DFT results

According to SCAN+rVV10, orthorhombic K2PtSb2 (Cmcm) has an electron effective mass m* of 0.18 m₀.

According to r²SCAN+D3(BJ)-ATM, a nanosheet of monoclinic In8S3Se3Te2 (Cm) (1 layer) has an electron effective mass m* of 0.22 m₀.

According to r²SCAN, monoclinic CaCr2O6 (C2/m) (remark: doubtful) has an electron effective mass m* of 2.65 m₀.

At the BLYP level, cubic IrLiSbSc (F-43m) shows an electron effective mass m* of 0.35 m₀.

According to HLE16, orthorhombic Br3KSn (Cmcm) has an electron effective mass m* of 0.60 m₀.

According to AK13, tetragonal Ca2KRbSb2 (P4mm) (remark: doubtful) has an electron effective mass m* of 2.39 m₀.

At the GGA-PBEsol level, monoclinic Cd4Mg2S2Se3Te (Cm) shows an electron effective mass m* of 0.11 m₀.

According to r²SCAN, tetragonal BiGaHfPt2Zr (I-4) has an electron effective mass m* of 0.77 m₀.

According to HISS+SOC, a nanosheet of trigonal I2La2Pb (P-3m1) (3 layers) (remark: doubtful: the gap is so narrow that the bands may be inverted) has an electron effective mass m* of 0.25 m₀.

According to PBEsol+D3, a nanosheet of alpha-Cl2Mg (R-3m) (4 layers) has an electron effective mass m* of 0.35 m₀.

According to r²SCAN, orthorhombic perovskite CdO3Sn has an electron effective mass m* of 0.19 m₀.

At the r²SCAN level, tetragonal Ba5Lu4O10SrTe2 (I4mm) shows an electron effective mass m* of 0.49 m₀.

According to LDA, a nanosheet of monoclinic GaIn3SSe3 (Pm) (1 layer) has an electron effective mass m* of 0.17 m₀.

At the r²SCAN level, Sr4Ta3NbO14 (Amm2) shows an electron effective mass m* of 0.70 m₀.

At the LDA level, MgAg2SnSe4 (C2) (remark: doubtful: the gap is so narrow that the bands may be inverted) shows an electron effective mass m* of 0.05 m₀.

At the r²SCAN+D3(BJ)-ATM level, FrOsF6 (R-3) (remark: doubtful) shows an electron effective mass m* of 6.54 m₀.